ordered NbSnTe0.5S2.5Se (space group Cm); r2SCAN+rVV10; ΔHf: -0.72 eV per atom
germanium monosulfide (space group Amm2); r2SCAN+rVV10; a: 3.581 angstrom; b lattice parameter: 8.820 angstrom; lattice parameter c: 8.073 angstrom; ρ_calc: 4.091 g/cm³; average nearest-neighbor distance ⟨dNN⟩: 2.396 angstrom; mean separation ⟨d⟩ between sulfur and its 3 closest neighbors: 2.469 angstrom [experiment: GeS (amorphous): density = 3.31 g/cm³]
NiSeO3 (space group Pnma), (100) surface, 5.8 Å film; hybrid DFT (HSE06) (remark: not the ground state); ionization energy: 7.68 eV
Ga3Al2P4Sb (space group Cm); PET-MAD-S 1.6 (machine-learned potential); frequency of the lowest Γ-point optical mode (negative values denote imaginary frequencies): 67.97 1/cm
nickel silver sulfide Ni6AgS8 (space group R-3), neutral S(i) defect, 30 atoms/cell; HSE12s; D(E) averaged from about 0.4 eV below to about 0.4 eV above EF: 0.350 states/eV per atom
Ge2OF4 (space group Cc), neutral V(F) defect (site 4 of 4), 28 atoms per supercell, pure elements as reference; SevenNet-0 (machine-learned potential) (remark: doubtful: it includes the strain energy of another functional's geometry); formation energy E_f: 3.15 eV
iron cobalt gold nitride FeCo5Au2N2 (space group I4/mmm); DFT (PBEsol); ΔHf: -0.08 eV per atom
vanadium ruthenium silicide V5Ru6Si (space group Cmmm), (010) face, 19.0 Å thick film; N12; work function: 4.38 eV
Ge9C (space group R3m), (11-20) face, 3.9 Å thick film; DFT (r2SCAN); electron affinity (EA): 4.38 eV
barium lanthanum telluride BaLaTe2 (space group R-3m), (10-10) face, 8.0 Å thick film; hybrid DFT (HSE06); D(E) averaged from about 0.2 eV below to about 0.2 eV above EF: 0.740 states/eV per atom
ordered Mg0.25Zn0.75Pd (space group P4/mmm), neutral Pd(Mg) defect, 32 atoms/cell; hybrid DFT (HSE06); D(E) averaged from about 0.4 eV below to about 0.4 eV above EF: 0.190 states/eV per atom
zinc hafnium nitride ZnHfN2 (space group P3m1), Si(N) defect (6-fold site), 1 of 18 replaced; DFT (r2SCAN) (remark: doubtful); substitution energy E_sub: 4.66 eV
cesium rubidium oxide CsRbO (space group R3m); DFT (PBEsol); a: 4.139 angstrom; lattice parameter c: 19.69 angstrom; ρ_calc: 3.998 g/cm³; average nearest-neighbor distance ⟨dNN⟩: 2.759 angstrom; shortest interatomic distance: 2.733 angstrom
yttrium bromide, isolated sheet; DFT (LDA); calculated largest energy gap near the Fermi level: 3.966 eV; calculated HOMO-LUMO gap: 3.966 eV
intermetallic Y3Au2Zn3 (space group Cmcm), (110) face, 8.1 Å thick film; DFT (r2SCAN); surface energy per unit area: 1.33 J/m2
magnesium copper arsenide MgCuAs (space group P3m1), neutral V(Cu) defect (10-fold site), 54 atoms/cell; HSE12s (remark: doubtful: the average over energy may be far from the value at the Fermi level itself, and can even change the other way); D(E) averaged from about 0.4 eV below to about 0.4 eV above EF: 0.053 states/eV per atom
intermetallic CaPd2Sn (space group Pmmn), neutral Pd(Sn) defect, 32 atoms/cell; DFT (r2SCAN); D(E) averaged from about 0.4 eV below to about 0.4 eV above EF: 0.401 states/eV per atom
manganese rhodium germanide Mn2Rh3Ge (space group Cmmm), (010) face, 12.8 Å thick film; DFT (PBEsol); work function: 4.72 eV
Pd6Au2Ag (space group C2/m), neutral Ag vacancy, 36-atom cell; hybrid DFT (HSE06); D(E) averaged from about 0.4 eV below to about 0.4 eV above EF: 0.734 states/eV per atom
Sn2SbAsSTe4 (space group C2/m); SOGGA (remark: doubtful: it includes the strain energy of another functional's geometry); enthalpy of mixing ΔH_mix from the P-3m1 end members Sn2Sb2STe4 and Sn2As2STe4: 5.826 meV atom⁻¹
ordered W0.625Mo0.375 (space group Pmm2), neutral V(Mo) defect (next to 2 Mo and 6 W), 32-atom simulation cell, W-rich chemical potentials; DFT (r2SCAN); formation energy E_f: 3.63 eV
stannite Cu2CdSiTe4 (space group I-42m), Ga substituting for Cd, 1 in 4; DFT (PBEsol) (remark: doubtful); total spin magnetic moment of the cell: 0.249 μ_B; largest local spin magnetic moment μ_spin: 0.037 μ_B
scandium vanadium oxide Sc2V2O7 (space group C2/m), S(O) defect (2-fold site), 3.57% S doping; OFR2; total spin magnetic moment of the cell: 8 μ_B; largest local spin magnetic moment μ_spin: 1.243 μ_B
tin antimonide Sn3Sb4 (space group P-43m), neutral Sb(Sn) defect, 28 atoms/cell; hybrid DFT (HSE06); calculated HOMO-LUMO gap: 0.000 eV
barium rhodium tin arsenide BaRh2SnAs (space group I4mm), Zn(As) defect, 1 of 5 replaced; hybrid DFT (HSE06); substitution energy E_sub: 1.27 eV
ordered CaPbTe0.5S1.5 (space group I4/mmm); hybrid DFT (HSE06); directional harmonic mean hole mass ⟨1/mh*⟩⁻¹: 0.160 m₀; enthalpy of mixing ΔH_mix from the P4/mmm end members CaPbTe2 and CaPbS2: 70.24 meV atom⁻¹
cubic perovskite SrFeO3 (space group Pm-3m); DFT (r2SCAN); a: 3.827 angstrom [experiment: a = 3.85 Å (perovskite)]
cesium sodium chromium fluoride Cs2NaCrF6 (space group Fm-3m), neutral V(Cs) defect, 40 atoms per supercell, pure elements as reference; DFT (PBEsol); formation energy E_f: 3.77 eV
hafnium zirconium gold antimonide Hf3Zr3AuSb2 (space group P-62m), (10-10) face, 13.3 Å thick film; DFT (PBEsol); D(E) averaged from about 0.2 eV below to about 0.2 eV above EF: 1.027 states/eV per atom
intermetallic Mg5Pt6Al (space group Immm); hybrid DFT (HSE06); D(E) averaged from about 0.4 eV below to about 0.4 eV above EF: 0.186 states/eV per atom
titanium gallium nitride Ti2GaN (space group P63/mmc), Cr(Ga) defect, 1 of 8 replaced; DFT (PBEsol); D(E) averaged from about 0.4 eV below to about 0.4 eV above EF: 0.474 states/eV per atom; spin polarisation in the vicinity of the Fermi level: -6.20 %; total spin magnetic moment of the cell: 2.678 μ_B; largest local spin magnetic moment μ_spin: 2.876 μ_B
lanthanum nickel germanide LaNiGe2 (space group Pnma); hybrid DFT (HSE06) (remark: doubtful: it includes the strain energy of another functional's geometry); ΔHf: -0.81 eV per atom